Simulation summary

[HSE06] 4H-silicon carbide, (Ti_Si–C_i) defect complex, 4H polytype, charge -1, spin 1/2, on the quasi-cubic site of Si, about Cs symmetry, nucleus: C with 1 C at 1.38 Å, 2 Si at 1.80 to 1.81 Å and 1 Ti at 2.08 Å, 1.38 Å from the atom with the most spin: principal ¹³C hyperfine coupling constant of smallest magnitude = -0.42 MHz, principal ¹³C hyperfine coupling constant of intermediate magnitude = -22.0 MHz, A(¹³C) principal value (largest in magnitude) = -25.9 MHz, core contribution to A_iso(¹³C) = -6.72 MHz
[HSE06] cubic diamond (carbon), Au_C, charge +1, spin 1, about C3v symmetry, nucleus: C with 4 C at 1.51 to 1.56 Å and 1 Au at 2.52 Å, 2.52 Å from the atom with the most spin, mean of 3 alike: principal ¹³C hyperfine coupling constant of smallest magnitude = -6.22 MHz, principal ¹³C hyperfine coupling constant of intermediate magnitude = -7.46 MHz, A(¹³C) principal value (largest in magnitude) = -8.18 MHz, core contribution to A_iso(¹³C) = 0.64 MHz